Ce2Rh6H [Fm-3m] / r2SCAN / main component Vzz of the EFG tensor at Ce: 0.00 ×10²¹ V/m² / main component Vzz of the EFG tensor at Rh: -6.90 ×10²¹ V/m² / Rh quadrupolar asymmetry parameter ηQ: 0.00 / main component Vzz of the EFG tensor at H: 0.00 ×10²¹ V/m²
CaPtInSn [Amm2] / r2SCAN / calcium 3d density of states at the Fermi energy per eV per calcium atom: 0.27 / platinum 5d density of states at the Fermi energy per eV per platinum atom: 0.14 / indium 5s density of states at the Fermi energy per eV per indium atom: 0.050 / indium 5p density of states at the Fermi energy per eV per indium atom: 0.29 / tin 5s density of states at the Fermi energy per eV per tin atom: 0.043 / tin 5p density of states at the Fermi energy per eV per tin atom: 0.27
Pt2Cu3Ga [C2/c] / r2SCAN / D(EF) with spin-orbit interaction: 0.28 per eV per atom
Y2Co2Sn [C2/c] / r2SCAN / nearest-neighbour spacing d(Co–Co): 2.20 angstrom / distance between the nearest cobalt and tin atoms: 2.68 angstrom / distance between the nearest yttrium and cobalt atoms: 2.93 angstrom
Tl2Pb2Ge2O7 [P-3m1] / r2SCAN / main component Vzz of the EFG tensor at Tl: 1.51 ×10²¹ V/m² / Tl quadrupolar asymmetry parameter ηQ: 0.00 / main component Vzz of the EFG tensor at Pb: -36.2 ×10²¹ V/m² / Pb quadrupolar asymmetry parameter ηQ: 0.00 / main component Vzz of the EFG tensor at Ge: 8.99 ×10²¹ V/m² / Ge quadrupolar asymmetry parameter ηQ: 0.00
Pd4CuSb2 [P4/mmm] / r2SCAN / plasma frequency ωp: 6.51 eV / vF,rms: 7.81 ×10⁵ m/s / ρ0 × λ: 9.24 ×10⁻¹⁶ Ω m² / minimum plasma frequency: 5.97 eV / largest intraband plasma frequency: 6.76 eV / best-axis ρλ: 8.69 ×10⁻¹⁶ Ω m²
Hf6In2N [P-3m1] / r2SCAN / magnetic moment: 0.14 μB per atom
Sc5Ga6Al [Immm] / r2SCAN / mean Sc Bader volume: 12.1 Å3 / mean Ga Bader volume: 23.4 Å3 / mean Al Bader volume: 17.4 Å3
Sr2ZnPoO6 [C2/m] / r2SCAN shifted to the HSE06 gap / calculated E_onset − Eg: 0.68 eV / direct-transition absorption onset at α = 10 × 10⁴ cm⁻¹: 2.58 eV / direct-transition absorption coefficient α(589 nm): 0.50 per μm / ideal solar cell efficiency for a 0.5 μm thick absorber with direct absorption only: 14.4 %
RbNaLiBi [R3m] / r2SCAN+rVV10 / mean Rb Bader volume: 38.1 Å3 / mean Na Bader volume: 14.0 Å3 / mean Li Bader volume: 5.0 Å3 / mean Bi Bader volume: 88.2 Å3
Cs2LiPuAt6 [Fm-3m] / r2SCAN+rVV10 / main component Vzz of the EFG tensor at Cs: -0.32 ×10²¹ V/m² / Cs quadrupolar asymmetry parameter ηQ: 0.00 / size of the Cs NMR quadrupolar coupling CQ: 0.026 MHz / highest Cs NQR frequency: 0.006 MHz / main component Vzz of the EFG tensor at Li: 0.00 ×10²¹ V/m² / main component Vzz of the EFG tensor at At: 28.2 ×10²¹ V/m²
AcPuO4(OH)2 [P-1] / r2SCAN / calculated minimum direct energy gap: 2.04 eV / calculated electronic band gap Eg with SOC included: 1.65 eV